Computed values

bare Cu2O(111), Cl atom (in Cl4Si2; bonded to Si, and to Cu of the surface) of reacted Si2Cl6 (split into Cl4Si2 (on Cu and O) and 2 × Cl (on Cu)), coverage 0.81 per nm²; r²SCAN+rVV10 (remark: another termination may be more stable; the surface is metastable, as it has a lower form; other products may be lower); d_Cl-Si 2.14 Å; distance from adsorbate Cl to the bonded surface Cu atom 2.23 Å; z − z(top heavy atom of the adsorbate-free surface) 1.6 Å